DFT results

When the dissociative attachment of a free electron to Ir(O)H₂ (gas phase, products IrH₂⁻ and O) is calculated with ωB97M-V//ωB97X-D3(BJ) (remark: not checked against measurements; a ground state's spin is unsure), the minimum energy thermochemically required for the reaction at 0 K is 3.68 eV.

When the reaction MoOCl4 → MoOCl3* + Cl* (dissociative adsorption) on clean Ru(0001) (A = 1.01 nm² per surface cell) is calculated with rev-vdW-DF2//r2SCAN+rVV10 (remark: not checked against measurements; other bonds change too), the reaction energy relative to the separated reactants is -4.93 eV.

When the reaction [C4H10O3P]* + MoO2Cl2 → Cl* + [C4H10O3P]MoO2Cl* at a full inhibitor layer of butylphosphonic acid (bound by BuPO3H2 → PC4H10O3* + ½ H2; 5.4 per nm²) on clean Cu(111) (lateral cell area 1.48 nm², under 10 Pa of gas) is calculated with transition-state theory on optB88-vdW//r2SCAN+rVV10 (remark: not checked against measurements; a higher saddle may lie on the way; from a constrained structure, not a true saddle; the top may be a constrained point on the way into the layer; with estimated vibrations), the Arrhenius activation energy referenced to the adsorbed state at 400 °C is 1.66 eV, the log10 of the forward rate constant from the adsorbed state (s⁻¹) at 400 °C is 0.5 and the log10 of the forward rate per site in s⁻¹ at 400 °C, ignoring the reverse reaction is -9.7.

When the reaction N-H* + HfI4 → N-HfI3* + HI on AlN(0001) with every outermost Al atom capped, 75% by NH₂ and 25% by NH₃ (A = 1.00 nm² per cell) is calculated with r2SCAN+rVV10 (remark: the polar slab has an unscreened field), the Hf–N bond length of the newly formed bond in the product is 2.01 angstrom.

We ran r2SCAN+rVV10 on wurtzite AlN with Mg on 8.33% of the cation sites and O on 8.33% of the anion sites (fully relaxed, one Al₄₄Mg₄N₄₄O₄ SQS, uniform switching through the layered hexagonal (P6_3/mmc) structure) and found that its volume per cation site at the transition state is 19.81 Å³, its axial ratio c/a at the transition state is 1.301 and its theoretical bandgap energy (at the transition state) is 3.70 eV.

We ran LDA on PBEsol geometries on amorphous Ir80B20 (melt-quenched) (remark: a learned potential made the glass) and found that its DOS at the Fermi level is 0.88 states/(eV atom).

We ran transition-state theory on HSE06-D3(BJ)//r2SCAN+rVV10 on the reaction O-H* + GaEt3 → O-GaEt2* + C2H6 (first ligand exchange) on hydroxylated monoclinic-phase HfO₂ (-111), OH site density 2.3 per nm² terminal plus 2.3 per nm² bridging (A = 1.31 nm² per surface cell) (remark: r2SCAN+rVV10 missed its lab check on barriers; a higher saddle may lie on the way; other bonds change too) and found that its log10 of the surface reaction rate constant in s⁻¹, starting from the adsorbed state, at 100 °C is 3.0, its log10 of the surface reaction rate constant in s⁻¹, starting from the adsorbed state, at 200 °C is 5.0, its log10 of the surface reaction rate constant in s⁻¹, starting from the adsorbed state, at 300 °C is 6.4 and its log10 of the surface reaction rate constant in s⁻¹, starting from the adsorbed state, at 400 °C is 7.3.

When a Ga atom (bonded to 4 O at 1.82 to 1.86 Å; 4.6 Å into the β-Ga2O3 from the interface) in a stack of a-SiO₂/β-Ga₂O₃(001) is calculated with HSE06 ΔSCF (remark: atoms' shifts narrowly missed their lab check; one small model of the interface), the Ga 2p core-level shift relative to the mean binding energy inside the β-Ga₂O₃ is -0.01 eV.

We ran r2SCAN-D4//ωB97X-D3(BJ) on the gas-phase ion-pair formation e⁻ + TiCp(OMe) → Ti(OMe)⁺ + Cp⁻ + e⁻ (remark: not checked against measurements) and found that its minimum energy thermochemically required for the reaction at 0 K is 8.81 eV.

When the interface between hcp Ru(0001) and bcc Mo(110) (mean of 3 small samples, listed from the bottom up, matched at 15:14 surface cells, strained by up to 1.4%, each crystal's close-packed rows turned from the last one's by 11°, with about 50% of the atoms exchanged at random between the two interfacial planes) is calculated with r2SCAN + Landauer transport (remark: this method missed its lab check on sharp joins of pure metals; the mixing is imposed, and needn't be stable), the RA product is 0.893 fΩ m².

When interstitial H near the interface of Si3N4 on Si(001) (1.6 Å into the Si from interface 2, bonded to 2 Si at charge +1, bonded to 1 Si at charge -1, Fermi level at the VBM of Si, against H2 molecules) is calculated with HISS (remark: one site in one model; not checked against measurements), the formation energy, charge state +1 is -0.32 eV, the formation energy, charge state 0 is 1.18 eV and the formation energy, charge state -1 is 2.56 eV.

When the gas-phase protolysis CoCp(CO)2 + HI → CoI(CO)2 + CpH is calculated with transition-state theory with Eckart tunneling on ωB97M-V//ωB97X-D3(BJ) (remark: this method missed its lab check on rates; needs a change of spin, so may be far slower), the log10 of the per-collision reaction probability at 100 °C for the triplet pathway in the high-pressure limit is -11.0, the log10 of the per-collision reaction probability at 200 °C for the triplet pathway in the high-pressure limit is -9.3, the log10 of the per-collision reaction probability at 300 °C for the triplet pathway in the high-pressure limit is -8.2 and the log10 of the per-collision reaction probability at 400 °C for the triplet pathway in the high-pressure limit is -7.4.

We ran r2SCAN+rVV10 on a top Sc atom (originally bonded to 5 F) carrying 1 OCH3 (the surface has 1 F fewer) on five-coordinate site of ScF₃(100) (surface area of 1.62 nm² per cell) and found that its Bader charge of the Sc atom is 2.26 e, its total ligand charge from Bader analysis is -0.65 e, its displacement of the Sc atom away from the surface is -0.03 angstrom, its minimum Sc-surface bond length is 1.99 angstrom and its number of remaining Sc–surface bonds is 5.

We ran ωB97M-V/SMD//B3LYP-D4 on the third transition state in the aqueous oxidation of the Si-H bond of SiHF2-H by HO2⁻ (3 further explicit waters, etchant at 1 mol/L, multistep oxidation; at this point: Si-O forms and Si-O breaks) and found that its WBI of the Si–H bond to the leaving group is 0.87, its intrinsic atomic orbital partial charge on the central silicon atom is 1.47 e, its IAO charge on the leaving H is -0.21 e and its Wiberg bond order (WBO) of the forming silicon–oxygen bond is 0.08.

When a Ga atom (bonded to 4 O; 3.20 Å from the defect) at an O vacancy (charge +2; the missing O was bonded to 3 Ga and 1 Zn; nearest metals Ga at 2.1 Å, Ga at 2.3 Å, Ga at 2.8 Å, Zn at 2.9 Å and Ga at 3.1 Å) in amorphous Ga-Zn mixed oxide with a molar Ga-to-Zn ratio of 5:1 is calculated with r2SCAN meta-GGA (remark: such values missed their lab check; a learned potential made the glass; includes a lasting rearrangement of the glass), the gallium-71 quadrupolar coupling C_Q is -11.4 MHz and the η_Q is 0.75.

When F-doped amorphous Ga-Zn-O (one F_O, Ga:Zn = 2:1) (O site originally coordinated by two Ga (1.81, 1.88 Å) and one Zn (1.99 Å), Fermi level at the CBM, referenced to ½F₂ and ½O₂) is calculated with HSE06 (relaxed in HSE06) (remark: a learned potential made the glass; not checked against measurements; one site in one model), the formation energy of the defect in the +1 charge state is 0.20 eV and the formation energy of the defect in the -1 charge state is 0.20 eV.